α-quartz SiO2(0001) with 9.7 geminal silanols per nm², etch step (*O)2SiF2 + HF(g) + MeOH(g) → (*O)SiF3 + *OH + CH3OH(g) (HF breaking the Si-O back bond, with MeOH as the proton's relay), 1.44 nm² cell by HSE06-D3(BJ)//r2SCAN+rVV10 with a CCSD(T) cluster correction (remark: r2SCAN+rVV10 missed its lab check on barriers; a higher saddle may lie on the way; a lower path may exist) => activation energy from the adsorbed state 1.79 eV, saddle-point energy relative to the separated-reactant asymptote 0.45 eV, backward activation energy E$_{a}$,b (adsorbed products as reference) 0.81 eV, effective activation energy E$_{a}$,eff (largest rise from any state to any subsequent state, desorption included) 1.79 eV